crystal; space group; case; theory; remark; result
Au4 Rh1 Y5; P4/mmm, No. 123; (110) surface, film thickness 10.0 Å; PBEsol; doubtful; density of states N(E) averaged over approximately E_F ± 0.2 eV 0.742 states/eV per atom
Al1 Hf4 Ni1; P4/mcc, No. 124; -; HSE06; -; density of states N(E) averaged over approximately E_F ± 0.4 eV 0.884 states/eV per atom
Se4 V5; I4/m, No. 87; Si on the vanadium site (Si_V) (12-fold site), 20% Si-doped; PBEsol; -; density of states N(E) averaged over approximately E_F ± 0.4 eV 0.697 states/eV per atom
wolframite-type ScTaO₄; -; Mo on the Ta site (MoTa), sublattice concentration 1/4; SCAN; -; "calculated width of the largest electronic gap close to E_F 2.384 eV; calculated highest occupied to lowest unoccupied eigenvalue gap 0.595 eV"
Mo3 Nb1 W2; Cmmm, No. 65; neutral W-site vacancy (VW), 36-atom host supercell, chemical potentials taken from the elemental phases; MACE-MPA-0 (machine-learned potential); -; defect formation energy 3.46 eV
Ag1 Ba1 F1 Se1; P4/nmm, No. 129; (100) surface, film thickness 6.5 Å; r²SCAN+SOC; doubtful: it includes the strain energy of another functional's geometry; surface energy 0.66 J/m2
Zr2ZnSi; C2; -; HSEsol; -; density of states N(E) averaged over approximately E_F ± 0.4 eV 0.466 states/eV per atom
A15 Mo₃Pt; Pm-3n, No. 223; W on the Mo site (WMo), sublattice concentration 1/24; rev-vdW-DF2; -; density of states N(E) averaged over approximately E_F ± 0.4 eV 1.019 states/eV per atom